First-principles data

## a-InGaZnO4 obtained at a quenching rate of 270 K ps⁻¹, O atom (bonded to 1 Ga and 3 Zn; 2.93 Å from the defect) at an O vacancy (charge 0; the missing O was bonded to 2 Ga and 1 Zn; nearest metals Zn at 1.6 Å, Ga at 1.8 Å, Ga at 1.8 Å, Zn at 3.2 Å and In at 3.4 Å)
r2SCAN meta-GGA results
remark: not checked against measurements; a learned potential made the glass; with the core hole its sign may differ
initial-state oxygen 1s core-electron binding energy minus its mean value in the film without defects: -0.14 eV
O 1s binding energy shift without final-state effects, relative to the same atom in the absence of the defect: 0.15 eV